First-principles data

Formula; Symmetry; System; Functional; Volume per atom [Å³ per atom]
orthorhombic ordered In0.5Al0.5Bi; Pmmm, orthorhombic; -; PET-MAD-S 1.6 (machine-learned potential); 27.9
orthorhombic LiInSn2O6; Pmm2, orthorhombic; -1.5% biaxial strain in the (001) plane; PBEsol; 13.6
BeSe; P42/mnm; -; revPBE+D3(BJ); 17.1
trigonal ordered Hf0.5Ti0.5S0.5Se1.5; P3m1, trigonal; -; PBE+D3(BJ); 21.7